Simulation summary

Task: estimate the DFT-PBE result for the (111) surface of δ′-LiAl3 (Pm-3m) (20.9 Å film).
Answer: electronic density of states near the Fermi level (within about 0.2 eV) 0.394 states/eV per atom

Q: What does rev-vdW-DF2 give for a sheet of BiSbSe3 (No. 160) (3 ML) (remark: doubtful)?
A: The electron affinity χ is 5.30 eV.

Q: What does DFT (r2SCAN) give for the (100) surface of AuPS4 (I-4) (9.8 Å film)?
A: The VBM depth below vacuum is 6.14 eV.

Q: What does r2SCAN+rVV10 give for a neutral Se vacancy (VSe) (site 1 of 3) in Mo4SSe3Te4 (No. 6) (supercell of 24 atoms)?
A: The mean radial shift ⟨Δr⟩ of the defect's first neighbours (negative if inward) is -0.042 Å and the maximum host-atom displacement Δr_max is 0.058 Å.

Q: What does HSE06@PBE give for a (11-20)-oriented Ca2SbBr surface (No. 187) (10.6 Å thick film)?
A: The VBM depth below vacuum is 4.79 eV.

Q: What does DFT-PBE give for a neutral Ge-on-Sn antisite in SnGeO4 (Cmmm) (24-atom cell)?
A: The computed largest energy gap near the Fermi level is 0.734 eV and the computed highest occupied to lowest unoccupied eigenvalue gap is 0.734 eV.

Task: estimate the DFT (r2SCAN) result for a N substitutional on O (NO) in HfSiO4 (hafnium(IV) silicate) (No. 141) (substituted fraction x = 1/24) (remark: doubtful: it includes the strain energy of another functional's geometry).
Answer: ΔE_sub 5.33 eV

Task: estimate the r2SCAN+rVV10 result for TaMo (R-3m).
Answer: electronic density of states near the Fermi level (within about 0.4 eV) 0.770 states/eV per atom